Simulation summary

Q: What does HISS give for Mg₅Ag₆Cd in Immm, orthorhombic?
A: The V/N is 18.5 Å³/atom.

Q: What does DFT-LDA give for In₅C₃N in P6₃mc, hexagonal (remark: doubtful: it includes the strain energy of another functional's geometry)?
A: The formation energy is 0.76 eV per atom.

Task: estimate the rVV10 result for PdNb₂S₆ in C2/m, monoclinic (+2.4% biaxial strain parallel to (010)).
Answer: V/N 20.8 Å³/atom

Q: What does SevenNet-l3i5 (machine-learned potential) give for Ti₃Ru₄ in I4/mmm, tetragonal?
A: The formation energy is -0.33 eV per atom.

Q: What does PBEsol+D3(BJ) give for CaSnZn2O4 in P2/m (remark: doubtful: it includes the strain energy of another functional's geometry)?
A: The formation energy is -1.69 eV per atom.

Task: estimate the PET-MAD-S 1.6 (machine-learned potential) result for Mo₁₅Sn₂Se₁₉ in R3̄c, rhombohedral (-1% biaxial strain parallel to (0001)) (remark: without LO-TO splitting).
Answer: highest phonon wavenumber at q = 0 (without LO–TO splitting) 274 cm⁻¹

Task: estimate the r2SCAN+D3(BJ) result for C₅H₇N₁₁O₆ in P1̄, triclinic (remark: without LO-TO splitting).
Answer: highest phonon wavenumber at q = 0 (without LO–TO splitting) 3550 cm⁻¹

Task: estimate the r²SCAN result for MnFe₁₁Ir₄ in Pm3̄m, cubic (+0.8% biaxial strain parallel to (001)).
Answer: V/N 12.9 Å³/atom